First-principles data

Ga₂Al₂NP₃ [Pm] by PBE => average electron effective mass 0.18 m_e
Ge3Si3N8 [C2], +3.6% uniaxial strain along [100], other dimensions held by PBE => average electron effective mass 0.31 m_e
PbAl2HfO6 [P4/mmm] by PBEsol => average electron effective mass 0.48 m_e
In₃B₄N₇ [Cm], pressure: 2 GPa by vdW-DF-C09 => average electron effective mass 0.54 m_e